* amorphous SiO2 with a surface OH density of 4.1 nm⁻², band of the O-H stretch of weakly hydrogen-bonded OH bonded to Si (one mode per cell) at the reacting site after the step O-H* + SiMe3Cl → O-SiMe3* + HCl, simulation cell of 1.5 nm²: r2SCAN+rVV10 (remark: such values missed their lab check in r2SCAN+rVV10; one small patch, and a learned potential made the glass; the product may have lower forms) harmonic wavenumber 3780 cm-1, harmonic wavenumber with D in place of H 2753 cm-1
* Si(001)-(2×1) slab with the remaining surface sites passivated by hydrogen, band of the Ge-H stretch of GeH2 bonded to two Si (the lower in wavenumber of 2 such; one mode per cell) at the reacting site before the step Cl* + H* → HCl(g) (with both atoms from the first of two neighbouring top atoms that aren't dimerised (SiH-Cl and GeH-H); each site atom also has an outer H), simulation cell of 2.4 nm²: r2SCAN+rVV10 harmonic wavenumber 2083 cm-1, anharmonic wavenumber (Morse estimate) 2003 cm-1, harmonic wavenumber with D in place of H 1481 cm-1